Computed values

CdPbAs2 (P-4m2) by vdW-DF2 => lowest optical phonon at the zone centre (negative if imaginary) 31.46 cm⁻¹
rhombohedral HgAl4As4S (R3m, no. 160) by DFT-PBEsol => lowest optical phonon at the zone centre (negative if imaginary) 27.48 cm⁻¹
trigonal Pt3CuAl2 (P3m1, no. 156), +1.2% biaxial strain in the (0001) plane by DFT-PBEsol => lowest optical phonon at the zone centre (negative if imaginary) 35.24 cm⁻¹
orthorhombic BaPtInSn2 (Imm2, no. 44), -1.6% biaxial strain in the (001) plane by DFT-r2SCAN => lowest optical phonon at the zone centre (negative if imaginary) 50.97 cm⁻¹
orthorhombic HfMo2Si6 (C222, no. 21) by PET-OMat-S (machine-learned potential) => lowest optical phonon at the zone centre (negative if imaginary) 129.7 cm⁻¹
monoclinic CsAuSe3 (C2/c, no. 15), +2.4% shear strain between [001] and [010] by DFT-r2SCAN => lowest optical phonon at the zone centre (negative if imaginary) 15.56 cm⁻¹
rhombohedral Cd4HgSSe4 (R3m, no. 160) by DFT-HSE06 => lowest optical phonon at the zone centre (negative if imaginary) 22.25 cm⁻¹
hexagonal HfPt2Ga (P6_3/mmc, no. 194) by DFT-HSE06 => lowest optical phonon at the zone centre (negative if imaginary) 62.94 cm⁻¹
trigonal CdHg3Zn4S8 (P3m1, no. 156) by DFT-r2SCAN => lowest optical phonon at the zone centre (negative if imaginary) 16.19 cm⁻¹
trigonal GaSnSb (P-3m1, no. 164) by DFT-r2SCAN => lowest optical phonon at the zone centre (negative if imaginary) 32.35 cm⁻¹
rhombohedral Zr3S2Se4 (R3, no. 146), -1% uniaxial strain along [0001] by rVV10 => lowest optical phonon at the zone centre (negative if imaginary) 60.59 cm⁻¹
Ni3In2Te2 (R-3m) by DFT-PBEsol => lowest optical phonon at the zone centre (negative if imaginary) -28.98 cm⁻¹
orthorhombic alumina (Pnma, no. 62) by DFT-PBEsol => lowest optical phonon at the zone centre (negative if imaginary) -31.79 cm⁻¹, long-wavelength refractive index (mean over directions) 1.714; vs measured: Al2O3 (phase not stated): refractive index = 1.77 (approximate)
orthorhombic Al4PAs3 (Pmm2, no. 25) by GFN1-xTB (tight binding) => lowest optical phonon at the zone centre (negative if imaginary) 58.13 cm⁻¹
TaNiGa (F-43m), -2% biaxial strain in the (001) plane by DFT-r2SCAN => lowest optical phonon at the zone centre (negative if imaginary) 194.1 cm⁻¹
trigonal MgLuAu2Zn2 (P-3m1, no. 164) by DFT-PBEsol => lowest optical phonon at the zone centre (negative if imaginary) 57.75 cm⁻¹
MgCuAl (Imma) by DFT-HSE06 => lowest optical phonon at the zone centre (negative if imaginary) 103.1 cm⁻¹
wurtzite gallium arsenide (P6_3mc, no. 186), +2.25% shear strain between [0001] and [11-20] by DFT (LDA) => lowest optical phonon at the zone centre (negative if imaginary) 53.93 cm⁻¹
trigonal Ge3C (P-3m1, no. 164) by DFT-PBEsol => lowest optical phonon at the zone centre (negative if imaginary) 51.06 cm⁻¹
rhombohedral Sr2AuP (R3m, no. 160) by DFT-r2SCAN => lowest optical phonon at the zone centre (negative if imaginary) 56.57 cm⁻¹, mean lattice thermal conductivity at 300 K 1.199 W/(m K), lattice thermal conductivity across the c axis at 300 K 1.326 W/(m K), lattice thermal conductivity along the c axis at 300 K 0.944 W/(m K), mean lattice thermal conductivity at 300 K with a single isotope of each element 1.199 W/(m K)
orthorhombic AgHS (Aem2, no. 39) by r2SCAN+D3(BJ) => lowest optical phonon at the zone centre (negative if imaginary) 48.61 cm⁻¹
Lu2Sc3In2N7 (R3m) by MACE-MPA-0 (machine-learned potential) => lowest optical phonon at the zone centre (negative if imaginary) 54.82 cm⁻¹
moncheite (platinum ditelluride), +1.5% shear strain between [1-100] and [11-20] by PET-MAD-S 1.6 (machine-learned potential) => lowest optical phonon at the zone centre (negative if imaginary) 102.3 cm⁻¹
cubic tungsten (Pm-3n, no. 223) by GFN1-xTB (tight binding) => lowest optical phonon at the zone centre (negative if imaginary) 45.05 cm⁻¹